Simulation summary

We ran GGA-PBE on zinc-blende ZnSe in F-43m (+2.25% biaxial strain in the (001) plane, other dimensions held) and found that its hole effective mass (harmonic mean over directions) is 0.218 m0, its strain energy per atom is 8.935 meV/atom and its mean in-plane stress (negative in compression) is 2.547 GPa. Measurements on unstrained ZnSe (F-43m) find a hole mass of 0.6 m_e (density-of-states).